{"compound": "monoclinic MgPb3Se5Sn", "space_group": "Cm", "method": "r²SCANh", "remark": "doubtful: it includes the strain energy of another functional's geometry", "mixing enthalpy with respect to C2/m MgPb4Se5 and C2/m MgSn4Se5 [meV atom⁻¹]": -1.504}